DFT results

Ag2InGaTe4 [I-4], at 8 GPa by DFT-r2SCAN => volume 28.4 Å³ per atom